First-principles data

PBEsol predicts that SnAsGe2 in Pmm2 (at 2 GPa) has a first-shell Ge bond distance (max.) of 2.860 angstrom and a volume change of -2.545 %. PBEsol gives Zn2GeSiN4 in P21 (+1.5% biaxial strain in the (001) plane) a first-shell Ge bond distance (max.) of 1.878 angstrom and an ε⊥ (normal to the (001) plane) of -0.997 %. LDA gives Ge2Si in Pmn21 (-4.5% uniaxial strain along [001]) a first-shell Ge bond distance (max.) of 2.422 angstrom and a mean lateral strain ε_lat of 1.416 %. PBE predicts that PdIr₃GeSi in Pmma, No. 51 has a first-shell Ge bond distance (max.) of 2.819 angstrom. PBE predicts that GeSi₂N₄ in Pm, No. 6 (-1.5% biaxial strain parallel to (100)) has a first-shell Ge bond distance (max.) of 1.858 angstrom and an ε⊥ (normal to the (100) plane) of 1.116 %. PBEsol predicts that PbGeCSi in Pm, No. 6 (+0.5% biaxial strain parallel to (001)) has a first-shell Ge bond distance (max.) of 2.499 angstrom and an ε⊥ (normal to the (001) plane) of -0.154 %. r2SCAN gives hafnium platinum germanide (HfPtGe₂) in Pmn2₁, No. 31 a first-shell Ge bond distance (max.) of 2.815 angstrom. PBE gives GeSi₅ in Pmma, No. 51 (at a pressure of 4.5 GPa) a first-shell Ge bond distance (max.) of 2.385 angstrom and a volume change of -4.695 %. PBEsol gives ZrSi5C3Ge3 in Pm (at 8 GPa) a first-shell Ge bond distance (max.) of 3.005 angstrom and a volume change of -6.250 %. PBEsol gives Sn2SiGeO8 in P1 a first-shell Ge bond distance (max.) of 1.751 angstrom. r2SCAN predicts that SnGe₃Te₄ in Cm, No. 8 (-1% biaxial strain parallel to (001)) has a first-shell Ge bond distance (max.) of 3.306 angstrom. rev-vdW-DF2 gives Ge2SeS in Pmc21 a first-shell Ge bond distance (max.) of 2.606 angstrom. PBE gives GeSiO₄ in P2/c, No. 13 (+2% biaxial strain parallel to (001)) a first-shell Ge bond distance (max.) of 2.029 angstrom and an ε⊥ (normal to the (001) plane) of -1.149 %. PBEsol gives Co₈SiGe₃ in Imm2, No. 44 (at a pressure of 8 GPa) a first-shell Ge bond distance (max.) of 2.560 angstrom and a volume change of -3.104 %. r2SCAN gives GeSi2C2Sn in Cm (+0.5% uniaxial strain along [010]) a first-shell Ge bond distance (max.) of 2.546 angstrom and a mean lateral strain ε_lat of -0.092 %. PBEsol predicts that Zn₂SnGeN₄ in Pc, No. 7 (-1% uniaxial deformation along [100]) has a first-shell Ge bond distance (max.) of 1.900 angstrom and a mean lateral strain ε_lat of 0.245 %. PBE gives Si₅GeP₈ in Pm, No. 6 (+1.5% biaxial strain parallel to (010)) a first-shell Ge bond distance (max.) of 2.421 angstrom and an ε⊥ (normal to the (010) plane) of -0.417 %. PBEsol gives Pt4Ni2Ge3 in Amm2 (+0.5% uniaxial strain along [001]) a first-shell Ge bond distance (max.) of 2.695 angstrom and a mean lateral strain ε_lat of -0.244 %. r2SCAN gives Pt₃NiGeSi₃ in Pm, No. 6 (+1% uniaxial deformation along [001]) a first-shell Ge bond distance (max.) of 2.662 angstrom and a mean lateral strain ε_lat of -0.322 %. PBEsol predicts that SnGe₂SiO₈ in C2, No. 5 (+1.5% biaxial strain parallel to (100)) has a first-shell Ge bond distance (max.) of 1.758 angstrom and an ε⊥ (normal to the (100) plane) of -0.754 %. PBE predicts that IrPtGeSi in Pm (+1% biaxial strain in the (010) plane) has a first-shell Ge bond distance (max.) of 2.960 angstrom and an ε⊥ (normal to the (010) plane) of -1.029 %. PBEsol predicts that perovskite MgGeO₃ in Pnma, No. 62 (+3% uniaxial deformation along [001]) has a first-shell Ge bond distance (max.) of 1.931 angstrom and a mean lateral strain ε_lat of -0.664 %. r2SCAN gives palladium nickel germanide (PdNiGe₂) in Pmc2₁, No. 26 (-4.5% biaxial strain parallel to (001)) a first-shell Ge bond distance (max.) of 2.911 angstrom and an ε⊥ (normal to the (001) plane) of 5.982 %. PBE gives platinum nickel germanide (PtNiGe₂) in Pmc2₁, No. 26 (-2.4% biaxial strain parallel to (001)) a first-shell Ge bond distance (max.) of 2.949 angstrom and an ε⊥ (normal to the (001) plane) of 2.943 %. PBE+D3(BJ) predicts that SnGeSe₄ in P2/m, No. 10 (+2% uniaxial deformation along [001]) has a first-shell Ge bond distance (max.) of 2.631 angstrom and a mean lateral strain ε_lat of -0.801 %. PBEsol predicts that Si₃C₂Ge in Pmm2, No. 25 (+1.6% biaxial strain parallel to (010)) (remark: doubtful: the k-mesh, or the interpolation on it, may be too coarse) has a first-shell Ge bond distance (max.) of 2.401 angstrom and an ε⊥ (normal to the (010) plane) of -1.140 %. PBEsol gives GeSiN₂O in Cm, No. 8 (-1% biaxial strain parallel to (001)) a first-shell Ge bond distance (max.) of 1.834 angstrom and an ε⊥ (normal to the (001) plane) of 0.225 %. PBEsol predicts that Sn3Ge3N8 in Pm (-2% biaxial strain in the (001) plane) has a first-shell Ge bond distance (max.) of 1.889 angstrom and an ε⊥ (normal to the (001) plane) of 1.577 %. PBEsol gives MgGeSb2 in Pna21 a first-shell Ge bond distance (max.) of 2.660 angstrom. PBEsol gives CoCuGeSi in Pm, No. 6 (+0.8% uniaxial deformation along [010]) a first-shell Ge bond distance (max.) of 2.767 angstrom and a mean lateral strain ε_lat of -0.302 %. PBEsol gives Pt₂Ni₂GeSi₃ in Pm, No. 6 (+1.6% biaxial strain parallel to (001)) a first-shell Ge bond distance (max.) of 2.858 angstrom and an ε⊥ (normal to the (001) plane) of -1.611 %. r2SCAN gives Si7Ge3Sn4 in Imm2 a first-shell Ge bond distance (max.) of 2.604 angstrom.